Calculated properties

Crystal, Case, Functional, Remark, Relative energy with respect to the ferroelectric Pca2_1 film [meV per formula unit]
polar orthorhombic (Pca21) Hf0.5Zr0.5O2 with Ga on 12.5% of the cation sites and compensating vacancies on 3.12% of the O sites, "clamped to the polar phase's (001) plane at -2% biaxial strain, in its own lowest orientation, one quasi-random Hf14Zr14Ga4O62 cell", r²SCAN+rVV10, not checked against measurements, -20.7
Be-doped polar orthorhombic ZrO2 (Pca2₁) with Be on 3.12% of cation sites and charge-compensating vacancies on 1.56% of O sites, "clamped to the polar phase's (111) plane at -2% biaxial strain, in its own lowest orientation, one quasi-random Zr31BeO63 cell", HSE06 on r²SCAN+rVV10 geometries, not checked against measurements, 0.0
monoclinic (P21/c) ZrO2 with Nd on 6.25% of the cation sites and compensating vacancies on 1.56% of the O sites, "clamped to the polar phase's (001) plane at +2% biaxial strain, in its own lowest orientation, one quasi-random Zr30Nd2O63 cell", DFT (r2SCAN), not checked against measurements, -55.7
"Sn:ZrO2 in the antipolar Pbca phase, 6.25 cation% Sn", "clamped to the polar phase's (001) plane at -2% biaxial strain, in its own lowest orientation, one quasi-random Zr30Sn2O64 cell", DFT-PBEsol, not checked against measurements, -35.3
HfO2 (Pca2₁) doped with Ti at 6.25% of the cation sublattice, "clamped to the polar phase's (001) plane at +2% biaxial strain, in its own lowest orientation, one quasi-random Hf30Ti2O64 cell", DFT (r2SCAN), not checked against measurements, -13.0
Ga-doped tetragonal (P42/nmc) ZrO2 with Ga on 12.5% of cation sites and compensating vacancies on 3.12% of O sites, "clamped to the polar phase's (001) plane at 0% biaxial strain, in its own lowest orientation, one quasi-random Zr28Ga4O62 cell", r²SCAN+rVV10, "this method missed its lab check; the polar phase is strongly distorted; the tetragonal cell is distorted, and is tetragonal only on average", -22.5
antipolar orthorhombic (Pbca) Hf0.5Zr0.5O2 with N on 3.12% of the anion sites and compensating vacancies on 1.56% of the O sites, "clamped to the polar phase's (001) plane at 0% biaxial strain, in its own lowest orientation, one quasi-random Hf16Zr16O61N2 cell", DFT (LDA), not checked against measurements, -11.4
Ga-doped polar orthorhombic ZrO2 (Pca2₁) with Ga on 6.25% of cation sites and charge-compensating vacancies on 1.56% of O sites, "clamped to the polar phase's (111) plane at -1% biaxial strain, in its own lowest orientation, one quasi-random Zr30Ga2O63 cell", HSE06 on r²SCAN+rVV10 geometries, not checked against measurements; the polar phase is strongly distorted; the best-oriented polar phase is strongly distorted, 0.0
Y-doped tetragonal (P42/nmc) HfO2 with Y on 6.25% of cation sites and compensating vacancies on 1.56% of O sites, "clamped to the polar phase's (111) plane at -1% biaxial strain, in its own lowest orientation, one quasi-random Hf30Y2O63 cell", DFT (r2SCAN), "the same calculation in r2SCAN+rVV10 missed its lab check; the tetragonal cell is distorted, and is tetragonal only on average", 37.4
"Al-Ta co-doped m-ZrO2 (P21/c), 6.25 cat% Al and 6.25 cat% Ta", "clamped to the polar phase's (001) plane at -2% biaxial strain, in its own lowest orientation, one quasi-random Zr28Al2Ta2O64 cell", r²SCAN+rVV10, not checked against measurements, -29.8
t-phase Hf0.5Zr0.5O2 (space group P42/nmc) with 12.5 cation% Ti, "clamped to the polar phase's (001) plane at -2% biaxial strain, in its own lowest orientation, one quasi-random Hf14Zr14Ti4O64 cell", DFT-PBEsol, "the same calculation in r2SCAN+rVV10 missed its lab check; the tetragonal cell is distorted, and is tetragonal only on average", 8.9
Gd-doped monoclinic HfO2 (P21/c) with Gd on 6.25% of cation sites and charge-compensating vacancies on 1.56% of O sites, "clamped to the polar phase's (111) plane at +2% biaxial strain, in its own lowest orientation, one quasi-random Hf30Gd2O63 cell", DFT (LDA), not checked against measurements, -0.5
Nd-doped polar orthorhombic HfO2 (Pca2₁) with Nd on 6.25% of cation sites and charge-compensating vacancies on 1.56% of O sites, "clamped to the polar phase's (001) plane at 0% biaxial strain, in its own lowest orientation, one quasi-random Hf30Nd2O63 cell", HSE06 on r²SCAN+rVV10 geometries, not checked against measurements, 0.0
"antipolar orthorhombic (Pbca) ZrO2 doped with 6.25 cat.% Ba, charge-compensated by oxygen vacancies on 3.12% of the O sites", "clamped to the polar phase's (001) plane at +2% biaxial strain, in its own lowest orientation, one quasi-random Zr30Ba2O62 cell", DFT-PBEsol, not checked against measurements, -32.8
"oxygen-deficient m-Hf0.5Zr0.5O2, S.G. P21/c, 3.12% of the oxygen sublattice vacant without charge compensation", "clamped to the polar phase's (001) plane at -2% biaxial strain, in its own lowest orientation, one quasi-random Hf16Zr16O62 cell", DFT (LDA), not checked against measurements, -24.3
"ZrO2 (monoclinic, P21/c)", "clamped to the polar phase's (011) plane at +2% biaxial strain, in its own lowest orientation", HSE06 on r²SCAN+rVV10 geometries, not checked against measurements, 28.0